Computed values

formula & symmetry & theory & remark & excess enthalpy over a mechanical mixture of P3m1 Cd₂SSe and P3m1 Cd₂STe [meV atom⁻¹] \\
\hline
Cd6S3TeSe2 & P31m & revPBE & doubtful: it includes the strain energy of another functional's geometry & 0.422 \\
Cd8S4Te3Se & P3m1 & PBE & - & 1.597 \\